First-principles data

compound, space group, functional, wire-grid polarizer extinction ratio at 365 nm [dB], wire-grid polarizer transmittance at 365 nm [%]
MnCoB3, Cmcm, "Meep, on r2SCAN", 26.0, 65